{"compound": "bare Ru(0001)", "system": "reaction Ru(EtCp)2 → C14H17Ru* + H* (by C-H scission; Ru(EtCp)2 = bis(ethylcyclopentadienyl)ruthenium) at a full inhibitor layer of isopropanol (bound by iPrOH → C3H7O* + ½ H2; 3.8 per nm²), less one molecule per cell,, 1.57 nm² cell", "method": "r2SCAN+rVV10", "remark": "the inhibitors move aside, over an unknown barrier", "partial charge of the reacting Ru atom at the transition state from Bader analysis [e]": 0.08, "partial charge of the reacting C atom at the transition state from Bader analysis [e]": -0.24, "partial charge of the reacting H atom at the transition state from Bader analysis [e]": 0.01}